Task: estimate the DFT-PBEsol result for a Ba₂SrAl₂As₄(010) slab in C2/m, no. 12 (6.2-Å-thick slab).
Answer: electron affinity 2.89 eV

Q: What does PBEsol+D3(BJ) give for a LiBaP(112̄0) slab in P6₃/mmc, no. 194 (11.2-Å-thick slab) (remark: doubtful: it includes the strain energy of another functional's geometry)?
A: The surface energy is 1.07 J/m².

Q: What does DFT (r2SCAN) give for neutral H at an interstitial site in ordered In₀.₈Ga₀.₂P in I4̄, no. 82 (30-atom simulation cell)?
A: The largest shift of a host atom is 0.499 Å.

Q: What does DFT (r2SCAN) give for As substituting for Se (site 2 of 3) in V2Sn2S5Se3 in Pm (1 in 6) (remark: doubtful: the cells may differ in a second way, such as a distortion that only some of them made, so their differences needn't come from the stated change)?
A: The density of states within about 0.4 eV of the Fermi level is 0.337 states/eV per atom and the spin polarisation near the Fermi level is 62.01 %.